{"compound": "cadmium manganese oxide Cd₂Mn₃O₈", "space_group": "C2/m, No. 12", "method": "DFT (r2SCAN)", "ΔEf [eV/atom]": -1.85}
{"compound": "SrFeSi₂O₆", "space_group": "Pbcn, No. 60", "method": "r2SCAN+U", "ΔEf [eV/atom]": -2.89}
{"compound": "neodymium magnesium telluride NdMgTe₃", "space_group": "Pbcm, No. 57", "system": "spin polarisation off", "method": "r2SCAN+rVV10", "ΔEf [eV/atom]": -1.19}
{"compound": "gallium tantalum telluride Ga₂TaTe₅", "space_group": "P2₁/m, No. 11", "method": "r2SCAN+rVV10", "ΔEf [eV/atom]": -0.35}
{"compound": "Y₄As₂Se₃", "space_group": "Immm, No. 71", "method": "r2SCAN+rVV10", "ΔEf [eV/atom]": -2.01}
{"compound": "ordered In₀.₂₅Ga₀.₇₅Sb", "space_group": "I-43m, No. 217", "method": "r2SCAN+rVV10", "ΔEf [eV/atom]": -0.20}
{"compound": "GeBN₂Cl", "space_group": "P3, No. 143", "method": "r2SCAN+rVV10", "ΔEf [eV/atom]": -0.90}
{"compound": "chromium titanium oxide CrTi₂O₆", "space_group": "P4₂/mnm, No. 136", "method": "r2SCAN+U", "ΔEf [eV/atom]": -2.84}
{"compound": "barium cobalt iron nitride Ba₄CoFeN₄", "space_group": "P2₁/m, No. 11", "method": "DFT (r2SCAN)", "ΔEf [eV/atom]": -0.65}
{"compound": "BaHg₃Sc₂Os₂O₁₂", "space_group": "Pn-3, No. 201", "method": "r2SCAN+rVV10", "ΔEf [eV/atom]": -1.88}
{"compound": "ordered Hf₀.₅Zr₀.₅Fe₂", "space_group": "F-43m, No. 216", "method": "DFT (r2SCAN)", "ΔEf [eV/atom]": -0.23}
{"compound": "W7Sb8", "space_group": "Pmna", "system": "no spin", "method": "r2SCAN+rVV10", "ΔEf [eV/atom]": 0.11}